Computed values

At the PBEsol at r²SCAN's lattice level, a nearest-neighbor N_Se–v_Se pair in zinc-blende ZnSe in #216 (q = +1, point group Cs) (remark: the structure may be metastable in r2SCAN) shows a mean N–Zn distance over 4 neighbors of the defect N atom in a 64-site cell with one k-point of 1.956 Å.